- Bi2Pd3Ca2 (#12): r2SCAN Fermi-level DOS including spin-orbit effects 0.45 per eV per atom
- Ga3Ir2Sc3 (#189): r2SCAN Fermi-level DOS including spin-orbit effects 0.48 per eV per atom
- Ga2PtSr3 (#62): r2SCAN Fermi-level DOS including spin-orbit effects 0.79 per eV per atom
- VFePt2 (P4/mmm): r2SCAN Fermi-level DOS including spin-orbit effects 0.42 per eV per atom, spin-orbit-corrected cohesive energy E_coh 5.41 eV atom⁻¹
- Zr2GaTe4 (#12): r2SCAN+rVV10 Fermi-level DOS including spin-orbit effects 0.39 per eV per atom
- Pt3Fe2Ti (#47): r2SCAN Fermi-level DOS including spin-orbit effects 0.47 per eV per atom, spin-orbit-corrected cohesive energy E_coh 5.47 eV atom⁻¹
- Au5PdCa6 (#65): r2SCAN Fermi-level DOS including spin-orbit effects 0.54 per eV per atom
- IrNiBaP2 (#119): r2SCAN Fermi-level DOS including spin-orbit effects 0.65 per eV per atom
- Sn2ScY (#26): r2SCAN Fermi-level DOS including spin-orbit effects 0.48 per eV per atom
- Sc2Pd9Bi (P4/mmm): r2SCAN Fermi-level DOS including spin-orbit effects 0.20 per eV per atom
- Sn2Pd2Y (#139): r2SCAN Fermi-level DOS including spin-orbit effects 0.49 per eV per atom
- Pt4Sr5 (#62): r2SCAN Fermi-level DOS including spin-orbit effects 0.25 per eV per atom
- Y3Sb2As (I4/mmm): r2SCAN+rVV10 Fermi-level DOS including spin-orbit effects 0.11 per eV per atom
- SnMnCdS4 (#74): r2SCAN Fermi-level DOS including spin-orbit effects 0.06 per eV per atom
- SnHf4S8 (#166): r2SCAN Fermi-level DOS including spin-orbit effects 0.35 per eV per atom
- Hf4Cr2In5 (P2/m): r2SCAN Fermi-level DOS including spin-orbit effects 0.37 per eV per atom